First-principles data

DFT-r2SCAN gives rhombohedral ScO2H (R-3m, No. 166) a heat of formation of -2.75 eV per atom. In experiments on ScO2H (orthorhombic), the formation enthalpy is -1093.3 kJ/mol (298 K).
HSE06+D3 gives tetragonal AgCuInGaTe4 (I-4, No. 82) a computed band gap Eg of 1.27 eV.
DFT-r2SCAN gives rhombohedral Ta3C (R-3c, No. 167) a net spin moment of 0.00 μ_B/atom.
HSE06+D3 gives tetragonal ordered CdGe0.5Si0.5As2 (I-4, No. 82) a heat of formation of -0.12 eV per atom.